1. MgSnN2 (magnesium tin nitride) (space group No. 122), (110) face, 6.8 Å thick: DFT-HSE06 IP 5.82 eV
2. LaRuPdSi2 (100) (space group No. 119), 6.2 Å thick: DFT-HSE06 near-Fermi-level density of states (DOS, window half-width ≈ 0.2 eV) 0.460 states/eV per atom
3. TaNi3 (0001) (space group No. 194), 8.5 Å thick: DFT-r2SCAN γ_surf 2.42 J m⁻²
4. Ba2Rh2Zn (space group No. 166): DFT-PBEsol near-Fermi-level density of states (DOS, window half-width ≈ 0.2 eV) 0.956 states/eV per atom
5. Sr2Cu (010) (space group No. 12), 6.4 Å thick: DFT-HSE06 (remark: doubtful: it includes the strain energy of another functional's geometry) γ_surf 0.50 J m⁻²
6. Ac2SiBr2, neutral missing Ac atom (VAc) in a sheet, supercell of 35 atoms: r2SCAN+D4 (remark: doubtful) total spin moment ms of the cell 1 μ_B
7. In6P5Sb (space group P3m1), neutral P vacancy (site 3 of 5), 36-atom cell, from the pure elements: DFT-r2SCAN formation energy 2.57 eV
8. BaAgAsTe3 (space group P21/m), (110) surface, 3.9 Å film: r2SCAN+SOC (remark: doubtful: it includes the strain energy of another functional's geometry) γ_surf 0.32 J m⁻²
9. InGaAl4P2Sb4 (space group No. 8): vdW-DF-cx directionally averaged hole effective mass (harmonic mean) 0.162 mₑ
10. CeO2 (cerium dioxide), slab model of the (111) surface, thickness ≈ 9 Å, Se substituted for the outermost O: HISS calculated energy gap 1.38 eV
11. Ba2Ga3Al (space group No. 69), Zr at the Ba position (ZrBa) (next to 4 Al and 8 Ga), 1/8 substitution: DFT-HSE06 substitution energy 1.55 eV
12. Y3Cu2Zn4 (001) (space group No. 12), 15.1 Å thick: HSE12s near-Fermi-level density of states (DOS, window half-width ≈ 0.2 eV) 0.704 states/eV per atom
13. CaPd2GeSi (space group No. 129), neutral Ge on the Pd site (GePd) (4-fold site), supercell of 40 atoms: optB88-vdW near-Fermi-level density of states (DOS, window half-width ≈ 0.4 eV) 0.437 states/eV per atom
14. Cs2NaTlF6 (space group No. 225), Au at the Tl position (AuTl), 1/4 substitution: DFT-HSE06 (remark: doubtful: it includes the strain energy of another functional's geometry) substitution energy 3.95 eV
15. BaAu3Ge, (100) film, about 12 Å thick (on the ordered crystal's own axes): DFT-PBEsol near-Fermi-level density of states (DOS, window half-width ≈ 0.2 eV) 0.419 states/eV per atom
16. LaIr2Al3 (space group No. 191), Sr at the La position (SrLa), 1/6 substitution: DFT-PBEsol near-Fermi-level density of states (DOS, window half-width ≈ 0.4 eV) 0.571 states/eV per atom
17. La2Pd4GaAs3 (space group No. 115): MS-PBEl near-Fermi-level density of states (DOS, window half-width ≈ 0.4 eV) 0.449 states/eV per atom
18. Sr3Rh2Cu (space group No. 167), neutral missing Rh atom (VRh), supercell of 24 atoms: DFT-r2SCAN maximum host-atom displacement 0.105 Å
19. EuRu2P2 (space group I4/mmm), Os substituting for Ru, 1 in 10: DFT-r2SCAN (remark: doubtful: it relaxed to a cell whose proportions differ from the given one's by over 8%) near-Fermi-level density of states (DOS, window half-width ≈ 0.4 eV) 0.942 states/eV per atom, spin polarization P close to the Fermi level 67.16 %, total spin moment ms of the cell 34.25 μ_B, largest single-site spin moment (m_max) 6.847 μ_B
20. Pt2B (space group No. 194), Zr at the Pt position (ZrPt), 1/16 substitution: DFT-r2SCAN a 2.989 Å, c 10.23 Å, mean dopant-site bond length (CN = 3) 2.631 Å, lattice volume change on a per-atom basis 2.856 %
21. K2MnH6 (110) (space group No. 225), 11.4 Å thick: DFT-r2SCAN γ_surf 0.23 J m⁻²
22. Zr6CI12 (space group No. 148), Te at the I position (TeI) (3-fold site), 1/24 substitution: r2SCAN+SOC (remark: doubtful: it includes the strain energy of another functional's geometry) substitution energy 0.40 eV
23. TaMo2Se6 (space group Cm), sheet, 2 layers: optB88-vdW work function φ 5.57 eV
24. Cu2ZnSnS4 (copper zinc tin sulfide) (space group No. 82), Si at the S position (SiS), 1/16 substitution: DFT-r2SCAN a 5.405 Å, c 10.91 Å, mean dopant-site bond length (CN = 4) 2.386 Å, lattice volume change on a per-atom basis 0.507 %
25. MgZnS2 (space group No. 115), In at the Mg position (InMg), 1/8 substitution: DFT-r2SCAN a 3.919 Å, c 5.603 Å, mean dopant-site bond length (CN = 4) 2.638 Å, lattice volume change on a per-atom basis 1.985 %
26. LaZr2NbO8 (space group No. 5): AM05 calculated max. energy gap near EF 3.424 eV, calculated ε(lowest unoccupied) − ε(highest occupied) 3.424 eV
27. Sr4SnP (space group No. 123), neutral Sn on the P site (SnP), 24 atoms per supercell, pure elements as reference: DFT-r2SCAN formation energy 1.11 eV
28. HfZrTiNi4As4 (space group Pm), Ta substituting for Ti, 1 in 4: mBEEF near-Fermi-level density of states (DOS, window half-width ≈ 0.4 eV) 0.392 states/eV per atom
29. Hf3PtS8, neutral missing Hf atom (VHf) (site 1 of 2) in a sheet, supercell of 36 atoms: HLE16 (remark: doubtful) total spin moment ms of the cell 4 μ_B
30. LaCo2 (space group P6/mmm): DFT-HSE06 calculated energy gap 0.00 eV
31. HgSe (mercuric selenide) (space group No. 136), Cu at the Hg position (CuHg), 1/16 substitution: PET-OMat-S (machine-learned potential) substitution energy 0.37 eV
32. CuI, neutral Cu vacancy in a sheet, 36-atom cell, I-rich: optPBE-vdW (remark: doubtful: it includes the strain energy of another functional's geometry) formation energy -0.74 eV